First-principles data

When a neutral Nb-on-Al antisite in AlNbO4 (aluminum niobate) in C2/c (periodic cell with 24 atoms) is calculated with HSE, the calculated largest eigenvalue gap in the neighborhood of the Fermi level is 2.369 eV, the calculated highest occupied to lowest unoccupied eigenvalue gap is 0.045 eV and the total spin moment ms of the cell is 2 μB. When the (001) surface of SrN in C2/m (13.3 Å film) is calculated with BEEF-vdW (remark: doubtful: it includes the strain energy of another functional's geometry), the E_surf is 0.5 J/m^2. When the neutral Al self-interstitial in Ag5 Al1 in P4/mmm (periodic cell with 24 atoms) is calculated with AM05, the density of states within about 0.4 eV of the Fermi energy is 0.243 states/eV per atom. We ran PET-MAD-S 1.6 (machine-learned potential) on spinel Sn3N4 in Fd-3m and found that its volume per atom is 13 A^3/atom. We ran HISS on Mg5 N8 Ta3 in R-3m and found that its density of states within about 0.4 eV of the Fermi energy is 0.136 states/eV per atom. We ran r²SCAN on substitutional Mn on the Fe site (site 1 of 2) in beta-iron disilicide (1 in every 8 substituted) and found that its total spin moment ms of the cell is 1 μB and its maximum atom-resolved spin moment is 1.239 μB. When substitutional Au on the Pt site (site 1 of 4) in In3 Pt7 in P-1 (1 in every 21 substituted) is calculated with optPBE-vdW (remark: doubtful: it includes the strain energy of another functional's geometry), the substitutional energy is 0.3 eV. When a neutral vacant S site (site 6 of 8) in Cd5 Mg2 S8 Zn1 in Cm (relative to the pure elements, supercell of 32 atoms) is calculated with N12 (remark: doubtful: it includes the strain energy of another functional's geometry), the E_f is 3.3 eV. We ran HSEsol on Ca1 Cu2 O4 in I4_1/a and found that its calculated largest eigenvalue gap in the neighborhood of the Fermi level is 2.141 eV and its calculated highest occupied to lowest unoccupied eigenvalue gap is 2.141 eV. When a neutral Pd-on-Ca antisite (14-fold site) in Ca3Pd2 in R-3 (30-atom cell, Ca-rich) is calculated with GGA-PBEsol, the E_f is 1.9 eV. We ran PET-MAD-S 1.6 (machine-learned potential) on a neutral Hf-on-In antisite in Hf6PtIn2 in P-62m (27-atom cell, from the pure elements) and found that its E_f is 0.7 eV. When GaAl2BP4 in P3m1 is calculated with HSE, the volume per atom is 18 A^3/atom. We ran HSE on Sb1 Sc5 Te4 (001) in I4/m (thickness t = 8.7 Å) (remark: doubtful: it includes the strain energy of another functional's geometry) and found that its E_surf is 0.4 J/m^2. We ran PBEsol+D3(BJ) on Al1 Ga1 Te5 in I-4 and found that its volume per atom is 28 A^3/atom. We ran rVV10 on substitutional Co on the B site in B1 S3 Tl3 in P2_1/m (1 in every 4 substituted) and found that its total spin moment ms of the cell is 4 μB and its maximum atom-resolved spin moment is 2.242 μB. When a neutral Co-on-Pt antisite in Nb2CoPt in P4/mmm (32-atom cell) is calculated with r²SCAN, the density of states within about 0.4 eV of the Fermi energy is 0.806 states/eV per atom. When substitutional Hg on the In site in In1 Pt7 in Fm-3m (1 in every 4 substituted) is calculated with OFR2 (remark: doubtful: it includes the strain energy of another functional's geometry), the substitutional energy is 1.5 eV. We ran DFT-LDA on a neutral Cu-on-Ag antisite (site 1 of 4) in Ag7 Cu1 in P-1 (Cu-rich limit, 24-atom supercell) (remark: doubtful: it includes the strain energy of another functional's geometry) and found that its E_f is 0.6 eV. We ran GGA-PBEsol on substitutional Ti on the Y site in La1 Ni4 Y2 Zn2 in C2/m (1 in every 8 substituted) and found that its substitutional energy is 0.9 eV. We ran HSE on the (100) surface of Hf5TiN5 in C2/m (14.1 Å film) and found that its calculated band gap is 0.0 eV. We ran TM on Al1 Cu2 Pd1 (110) in F-43m (thickness t = 6.3 Å) and found that its work function is 4.8 eV. When Au5 Ba4 Sr1 (110) in P4/mmm (thickness t = 11.0 Å) is calculated with HSE, the calculated band gap is 0.0 eV. When Fe6 Ni1 Pd1 Pt2 in P4mm is calculated with optB88-vdW, the formation enthalpy is -0.1 eV per atom. When a neutral Fe-on-Pt antisite in Fe9 Ni1 Pt2 in P4/mmm (relative to the pure elements, supercell of 48 atoms) is calculated with GGA-PBEsol, the E_f is 1.0 eV. We ran WC on C4 Ge3 Si7 in R3 and found that its formation enthalpy is 0.1 eV per atom. When Nb3CoSb in P21/m is calculated with PET-OMat-S (machine-learned potential), the volume per atom is 18 A^3/atom. We ran r²SCAN on substitutional Ba on the Lu site in beta-lutetium pyrosilicate (1 in every 6 substituted) and found that its substitutional energy is 4.8 eV. When MgN6 (magnesium azide) in Fddd is calculated with r²SCAN (remark: doubtful: the result may have an error that comes from the set-up or the analysis), the bulk modulus B is 15 GPa. We ran r²SCAN on a neutral Hf-on-V antisite (site 1 of 4) in HfV8W3 in P3m1 (36-atom cell, from the pure elements) and found that its E_f is 1.4 eV. When S1 Se2 Te2 Zn5 in Cm is calculated with HSE, the shortest nearest-neighbor distance is 2.363 Å. When a neutral N vacancy in La2MnZnN in P4/mmm (30-atom cell) is calculated with PBEsol+DMFT, the long-time d-shell moment in the paramagnet (maximum over sites) is 3.784 μB and the largest equal-time local magnetic moment of any d shell is 3.901 μB. When In4 S3 Te1 in Fmm2 is calculated with HSE, the volume per atom is 28 A^3/atom.